Simulation summary

Crystal & Symmetry & System & Theory & Remark & Result \\
\hline
WTaGe2Si2(010) & Amm2, orthorhombic & t_film = 7.0 Å & DFT-PBEsol & - & DOS within ~0.2 eV of E_F 0.689 states/eV per atom \\
InTiAs2 & P3m1 & (11-20) surface, 8.4 Å film & DFT-PBEsol & - & DOS within ~0.2 eV of E_F 0.652 states/eV per atom; spin polarization around the Fermi energy 9.76 %; maximum atom-resolved spin moment 0.190 Bohr magnetons \\
Pb4Pt(100) & P4/nbm, tetragonal & t_film = 13.4 Å & DFT-PBEsol & - & DOS within ~0.2 eV of E_F 0.550 states/eV per atom \\
Li2AuGa & F-43m & - & WC & - & DOS within ~0.2 eV of E_F 0.282 states/eV per atom; mean carrier speed at the Fermi energy 10.87 10⁵ m/s \\
Ni2PI & Pmn2_1, orthorhombic & - & DFT-PBE & - & DOS within ~0.2 eV of E_F 0.593 states/eV per atom \\
Pt2STe & R3m, rhombohedral & two-dimensional structure, N = 4 layers & PBE+D3(BJ) & - & DOS within ~0.2 eV of E_F 0.523 states/eV per atom \\
BiGaNiIr(100) & Pmn2_1, orthorhombic & t_film = 7.8 Å & r2SCAN+rVV10 & - & DOS within ~0.2 eV of E_F 0.508 states/eV per atom \\
Ni2CoSi6 & Immm, orthorhombic & - & PW91 & - & DOS within ~0.2 eV of E_F 0.145 states/eV per atom \\
InAgAu & R3m, rhombohedral & - & BLYP & - & DOS within ~0.2 eV of E_F 0.325 states/eV per atom; mean carrier speed at the Fermi energy 9.900 10⁵ m/s \\
TiSi2-type TiGe2 & - & - & DFT (LDA) & - & DOS within ~0.2 eV of E_F 0.366 states/eV per atom \\
TiOBr & Pmmn, orthorhombic & two-dimensional structure, layer number N = 1 & vdW-DF-C09 & - & DOS within ~0.2 eV of E_F 0.518 states/eV per atom \\
Pd2CaAs2(100) & I4/mmm, tetragonal & t_film = 4.3 Å & DFT-r2SCAN & doubtful & DOS within ~0.2 eV of E_F 0.408 states/eV per atom \\